Q: What does DD-r2SCAN give for a substitutional iron impurity at the hafnium site (FeHf) in monoclinic hafnium oxide (spin state with total moment 5 μB for defect charge -1 and 4 μB for defect charge -2) (remark: from an extrapolated curve; such barriers missed their lab check, and real ones can be far lower)?
A: The classical electron-capture energy barrier from the crossing of the configuration-coordinate curves, initial charge -1 is 0.58 eV.

Q: What does HSE06 hybrid DFT give for a substitutional carbon impurity at the oxygen site (CO) in β-gallium oxide (O site surrounded by 4 Ga atoms averaging 2.01 Å away, m_tot(q = -1) = 1 μB, m_tot(q = -2) = 0 μB, q = -1 not in its ground-state configuration) (remark: such barriers missed their lab check, and real ones can be far lower)?
A: The classical electron-capture energy barrier from the crossing of the configuration-coordinate curves, initial charge -1 is 0.01 eV and the non-radiative electron-capture barrier by Marcus theory, starting from charge state -1 is 0.01 eV.

Q: What does HISS give for a substitutional rhenium impurity at the silicon site (ReSi) in β-silicon nitride (spin state with total moment 2 μB for defect charge -5 and 1 μB for defect charge -6) (remark: an unsure charge correction; such barriers missed their lab check, and real ones can be far lower)?
A: The classical electron-capture energy barrier from the crossing of the configuration-coordinate curves, initial charge -5 is 0.07 eV and the non-radiative electron-capture barrier by Marcus theory, starting from charge state -5 is 0.06 eV.

Q: What does DD-r2SCAN give for a substitutional beryllium impurity at the silicon site (BeSi) in alpha-quartz silica (spin state with total moment 1 μB for defect charge -1 and 0 μB for defect charge -2) (remark: the carrier changes its orbital on the way; such barriers missed their lab check, and real ones can be far lower)?
A: The classical electron-capture energy barrier from the crossing of the configuration-coordinate curves, initial charge -1 is 1.81 eV, the non-radiative electron-capture barrier by Marcus theory, starting from charge state -1 is 1.92 eV and the hole capture barrier from Marcus theory (initial charge state -2) is 1.80 eV.